| Crystal | Symmetry | Method | Result | experiment |
|---|---|---|---|---|
| Cu$_2$InGaO$_4$ | P2/m | r2SCAN | density ρ 6.368 g/cc; mean nearest-neighbour distance 1.894 Å; lattice parameter a 5.457 Å; b lattice parameter 3.131 Å; lattice constant c 6.026 Å; lattice parameter β (conventional cell) 108.0 deg | - |
| TaCo$_3$ | I4/mmm | r2SCAN | density ρ 12.26 g/cc; mean nearest-neighbour distance 2.549 Å; lattice parameter a 3.604 Å; lattice constant c 7.458 Å; ⟨d⟩ from the Co site to its 12 NNs 2.578 Å | TaCo3 (α, Cu3Au type, Pm-3m): density 12.25 g/cm³ (X-ray density, metastable phase, X-ray diffraction) |
| Cs2ThBrCl4I | I4mm | r2SCAN | density ρ 3.980 g/cc; mean nearest-neighbour distance 3.010 Å; lattice parameter a 7.934 Å; lattice constant c 11.22 Å; avg. NN distance (Br) 2.851 Å; avg. NN distance (Cl) 2.675 Å | - |
| LiAgIn2S4 | I-4 | HSE06 | density ρ 4.116 g/cc; mean nearest-neighbour distance 2.476 Å; lattice parameter a 5.819 Å; lattice constant c 11.26 Å; ⟨d⟩ from the Li site to its 4 NNs 2.458 Å | - |